chlorinated monoclinic HfO2(-111), with 2.3 terminal Cl and 6.9 bridging Cl per nm², surface O atom (bonded to 4 Hf; 3.1 Å below the surface's top heavy atom; one of 3 alike)
functional: r²SCAN+rVV10
shortest O–Hf bond length: 2.08 angstrom
d_max(O–Hf): 2.31 angstrom